formula & space group & system & functional & remark & result \\
\hline
natisite-type TiLi$_2$SiO$_5$ & - & +1.5% biaxial strain in the (001) plane, other dimensions held & rigid-ion Morse (force field) & doubtful: it relaxed to a cell whose proportions differ from the given one's by over 8% & E$_{strained}$ − E$_{unstrained}$ 5.562 meV atom⁻¹; average in-plane stress (tensile positive) 5.876 GPa \\
zinc blende ZnS & - & +1.6% uniaxial strain along [001] & PET-OMAD-S (machine-learned potential) & - & E$_{strained}$ − E$_{unstrained}$ 0.915 meV atom⁻¹; σ (uniaxial, tension positive) 0.948 GPa \\
Au2BiScO4 & P-3m1 & -0.75% biaxial strain in the (0001) plane & r2SCAN meta-GGA & - & E$_{strained}$ − E$_{unstrained}$ 0.895 meV atom⁻¹; average in-plane stress (tensile positive) -0.999 GPa \\
GeBiSbTe4 & #3 & (001)-plane biaxial strain: -1.2% & SevenNet-l3i5 (machine-learned potential) & - & E$_{strained}$ − E$_{unstrained}$ 1.006 meV atom⁻¹; average in-plane stress (tensile positive) -0.405 GPa \\
AuGa3 & Amm2 & +1.5% shear strain between [010] and [100] & MACE-MPA-0 (machine-learned potential) & - & E$_{strained}$ − E$_{unstrained}$ 0.092 meV atom⁻¹; tangential stress 0.103 GPa \\
c-TiS$_2$ & - & +0.75% biaxial strain in the (001) plane & DFT (PBEsol) & - & E$_{strained}$ − E$_{unstrained}$ 0.224 meV atom⁻¹; average in-plane stress (tensile positive) 0.621 GPa \\
Al$_2$LuYO$_6$ & P$\bar{3}$m1 & +3.6% uniaxial strain along [0001] & MACE-MPA-0+D3(BJ) (machine-learned potential) & - & E$_{strained}$ − E$_{unstrained}$ 7.622 meV atom⁻¹; σ (uniaxial, tension positive) 5.935 GPa \\
ZrSi$_3$O$_8$ & P3 & +0.8% uniaxial strain along [0001] & PET-OMAD-S (machine-learned potential) & - & E$_{strained}$ − E$_{unstrained}$ 0.470 meV atom⁻¹; σ (uniaxial, tension positive) 1.030 GPa \\
Pd2SeTe & P-6m2 & -2% biaxial strain in the (0001) plane & PET-MAD-S 1.6 (machine-learned potential) & - & E$_{strained}$ − E$_{unstrained}$ 6.039 meV atom⁻¹; average in-plane stress (tensile positive) -2.319 GPa \\
full-Heusler NbFe2Al & Fm-3m & -0.75% biaxial strain in the (001) plane & DFT (PBEsol) & - & E$_{strained}$ − E$_{unstrained}$ 2.279 meV atom⁻¹; average in-plane stress (tensile positive) -3.505 GPa \\
GeBi$_3$SbS$_7$ & P3m1 & -3% biaxial strain in the (0001) plane, other dimensions held & DFT-LDA & - & E$_{strained}$ − E$_{unstrained}$ 20.74 meV atom⁻¹; average in-plane stress (tensile positive) -5.082 GPa \\
GaIn$_4$P$_3$Sb$_2$ & R3m & -4.5% biaxial strain in the (11-20) plane, other dimensions held & DFT (PBEsol) & - & E$_{strained}$ − E$_{unstrained}$ 50.82 meV atom⁻¹; average in-plane stress (tensile positive) -7.037 GPa \\
SiC & P3m1 & +0.75% biaxial strain in the (0001) plane & GFN1-xTB (tight binding) & - & E$_{strained}$ − E$_{unstrained}$ 1.927 meV atom⁻¹; average in-plane stress (tensile positive) 3.599 GPa \\
Sn$_2$MoNbS$_8$ & Pmm2 & +2.25% biaxial strain in the (010) plane & optB88-vdW & doubtful: it includes the strain energy of another functional's geometry & E$_{strained}$ − E$_{unstrained}$ -5.267 meV atom⁻¹ \\
ZrHf$_3$S$_4$Se$_4$ & P3m1 & +2.4% biaxial strain in the (0001) plane, other dimensions held & PET-OMat-S+D3(BJ) (machine-learned potential) & - & E$_{strained}$ − E$_{unstrained}$ 12.42 meV atom⁻¹; average in-plane stress (tensile positive) 3.392 GPa \\
InScY$_2$N$_4$ & I4/mmm & -1% biaxial strain in the (110) plane & DFT (PBE) & - & E$_{strained}$ − E$_{unstrained}$ 3.035 meV atom⁻¹; average in-plane stress (tensile positive) -3.620 GPa \\
MoWS$_3$Te & Imm2 & -0.75% biaxial strain in the (010) plane & PBE+D3(BJ) & - & E$_{strained}$ − E$_{unstrained}$ 1.801 meV atom⁻¹; average in-plane stress (tensile positive) -1.883 GPa \\
YGaIn$_2$N$_4$ & Pm & +2% uniaxial strain along [001] & SevenNet-l3i5 (machine-learned potential) & - & E$_{strained}$ − E$_{unstrained}$ 2.485 meV atom⁻¹; σ (uniaxial, tension positive) 2.615 GPa \\
SnPb$_4$S$_4$Se & R3m & -2.4% biaxial strain in the (11-20) plane, other dimensions held & DFT (PBE) & - & E$_{strained}$ − E$_{unstrained}$ 12.93 meV atom⁻¹; average in-plane stress (tensile positive) -3.281 GPa \\
HfSnS2Se2 & - & sheet, +0.5% uniaxial strain along a shortest lattice vector & DFT (PBE) & - & E$_{strained}$ − E$_{unstrained}$ 0.175 meV atom⁻¹; uniaxial membrane stress (negative in compression) 0.325 N/m \\
Mo$_4$S$_5$SeTe$_2$ & P3m1 & -4.5% biaxial strain in the (0001) plane, other dimensions held & rev-vdW-DF2 & - & E$_{strained}$ − E$_{unstrained}$ 66.90 meV atom⁻¹; average in-plane stress (tensile positive) -12.95 GPa \\
MoGeSi & I4mm & +1.6% biaxial strain in the (001) plane & PET-OMat-S (machine-learned potential) & - & E$_{strained}$ − E$_{unstrained}$ 9.101 meV atom⁻¹; average in-plane stress (tensile positive) 6.214 GPa \\
Ga$_6$As$_3$PSb$_2$ & P1 & +3% biaxial strain in the (001) plane & DFT (PBEsol) & - & E$_{strained}$ − E$_{unstrained}$ 17.56 meV atom⁻¹; average in-plane stress (tensile positive) 3.838 GPa \\
Cu$_3$Ni$_2$ & C2/m & -1.2% biaxial strain in the (001) plane & DFT (PBE) & - & E$_{strained}$ − E$_{unstrained}$ 2.611 meV atom⁻¹; average in-plane stress (tensile positive) -2.911 GPa \\
HfNbZrTiO8 & I-4 & +1.2% biaxial strain in the (001) plane & SevenNet-l3i5 (machine-learned potential) & - & E$_{strained}$ − E$_{unstrained}$ 3.879 meV atom⁻¹; average in-plane stress (tensile positive) 4.537 GPa \\
Ni$_4$HfCaSi$_4$ & C2/m & -1% uniaxial strain along [100] & PET-OMat-S (machine-learned potential) & - & E$_{strained}$ − E$_{unstrained}$ 0.738 meV atom⁻¹; σ (uniaxial, tension positive) -1.655 GPa \\
Y$_2$O$_3$ & P$\bar{4}$2$_1$c & +1.6% biaxial strain in the (110) plane & r2SCAN meta-GGA & - & E$_{strained}$ − E$_{unstrained}$ 3.169 meV atom⁻¹; average in-plane stress (tensile positive) 1.979 GPa \\
HfBaN$_2$ & R3m & -1.2% biaxial strain in the (0001) plane & DFT (PBEsol) & - & E$_{strained}$ − E$_{unstrained}$ 3.631 meV atom⁻¹; average in-plane stress (tensile positive) -2.464 GPa \\
SnSi$_5$Ge$_6$ & Pm & +3.6% shear strain between [010] and [100] & GFN1-xTB (tight binding) & - & E$_{strained}$ − E$_{unstrained}$ 3.541 meV atom⁻¹; tangential stress 1.320 GPa \\
TiN & - & -1.2% uniaxial strain along [111] & MEAM (force field) & - & E$_{strained}$ − E$_{unstrained}$ 1.631 meV atom⁻¹; σ (uniaxial, tension positive) -4.514 GPa \\
Ge5Si3 & Cm & -1% uniaxial strain along [010] & Tersoff (force field) & - & E$_{strained}$ − E$_{unstrained}$ 0.968 meV atom⁻¹; σ (uniaxial, tension positive) -1.427 GPa \\
Sn$_2$Cu$_2$Th & P4/nmm & +2% biaxial strain in the (001) plane, other dimensions held & r2SCAN meta-GGA & - & E$_{strained}$ − E$_{unstrained}$ 10.49 meV atom⁻¹; average in-plane stress (tensile positive) 3.835 GPa \\